compound; space group; system; method; remark; result
gas-phase reaction Rh(acac)(cod) → Rh(cyclo[CH2CH2CHCHCH2CHCHCH])(acac) + H; -; acac: acetylacetonate, cod: 1,5-cyclooctadiene; ωB97M-V//PBE0-D3(BJ); not checked against measurements; reaction enthalpy at 298 K 370.6 kJ/mol
N on O's site in amorphous In-Zn oxide (In:Zn = 2:1); -; at an O site originally bonded to In at 2.09 Å, In at 2.09 Å, In at 2.12 Å; DD-PBE0; "a learned potential made the glass; not checked against measurements, and a related check on crystals missed; a single hole may be bound too weakly; one site in one model"; "transition level below conduction band (+1/0) 0.12 eV; transition level above valence band (+1/0) 2.37 eV"
isolated neutral N–Re atom pair; -; lowest electronic state found, relative to the separate atoms; scalar-relativistic LDA; "not checked against measurements; lacks spin-orbit coupling, which matters here"; "interaction energy (0.8 Å apart) 131.1 eV; interaction energy (0.9 Å apart) 71.93 eV; interaction energy (1 Å apart) 37.85 eV; interaction energy (1.1 Å apart) 17.93 eV; interaction energy (1.2 Å apart) 6.043 eV; interaction energy (1.3 Å apart) -1.119 eV"
second transition state in the aqueous cleavage of the Si-O bond of Si(OH)F2-OSi(OH)3 (a cluster model of SiO2) by acid hydrolysis with H3O⁺; -; "3 further explicit waters, etchant at 1 mol/L, associative path; at this point: H transfer"; ωB97M-V/SMD//B3LYP-D4; -; "Si-O Wiberg bond order (bond to the leaving group) 0.44; intrinsic atomic orbital charge on the central Si 2.01 e; intrinsic atomic orbital charge on the leaving O -0.90 e"
Ta; Im-3m; free-standing 0.7 nm thick (110) film, 3 atomic layers, with 6.5 Cl atoms/nm² adsorbed in an ordered layer on the top face, 300 K, current along [001]; PBEsol on rescaled r2SCAN geometries; not checked against measurements; "ballistic conductance per width 11.8 G₀/nm; ballistic conductance per cross-sectional area 1.32 ×10¹⁵ S/m²; ratio to the bulk's ballistic conductance per area 0.712; ratio to the bulk's conductivity (at the same constant relaxation time) 0.605; ratio to the clean film's ballistic conductance (along the same crystal direction) 0.690"
cubic ordered InAs0.25P0.75; No. 215; Mo interstitial, an ordered alloy; r2SCAN+rVV10 with HSE06 band edges; "a lower state may be missing; less sure for a partly filled d or f shell; a charge may not be stable; an unsure finite-size correction"; "transition level above valence band (+4/+3) 0.08 eV; transition level below conduction band (+4/+3) 1.07 eV"
TiCl4 + AlH(CH3)2 → TiHCl3 + Al(CH3)2Cl (gas-phase ligand exchange); -; -; CCSD(T)//ωB97X-D3(BJ); not checked against measurements; reaction enthalpy at 298 K 0.1 kJ/mol
an isolated pair of neutral Ne and Nb atoms; -; lowest electronic state found, head-on collision, by centre-of-mass energy; scalar-relativistic r2SCAN; not checked against measurements; "distance of closest approach (at 1000 eV) 0.4706 Å; distance of closest approach (at 3000 eV) 0.3072 Å"